Computed values

Er3Rh3Ga8 (space group Immm) / DFT (r2SCAN) / plasma frequency 3.09 eV / rms Fermi velocity 3.49 ×10⁵ m/s / resistivity times mean free path 20.2 ×10⁻¹⁶ Ω m² / lowest plasma frequency 2.28 eV / highest plasma frequency 3.48 eV / resistivity times mean free path along best axis 17.0 ×10⁻¹⁶ Ω m²